We ran r2SCAN+rVV10 on a neutral Se atom on Sb's site in clean GaSb(110) (1.58 nm² cell) and found that its average Se–host bond length in the topmost atomic layer is 2.53 Å, its average selenium–host bond length (selenium in the second atomic layer) is 2.59 Å, its average Se–host bond length for Se in the third atomic layer is 2.62 Å, its average selenium–host bond distance in the fourth atomic layer is 2.61 Å and its d_avg of the Se–host bonds with Se in atomic layer 6 is 2.61 Å.

We ran DFT (r2SCAN) on near-interface N_O plus H in an a-Al2O3/a-InGa3Zn2O8 stack (0.2 Å into the a-InGa3Zn2O8 from interface 1) (remark: one site in one model; a nearby site is lower; a lower state of another sort isn't counted; includes a wider rearrangement of the stack; the passivant doesn't stay bonded at the defect; an unsure charge correction; not checked against measurements) and found that its energy required to remove the H atom to a free atom, with the Fermi level at midgap of amorphous InGa3Zn2O8 is 3.84 eV.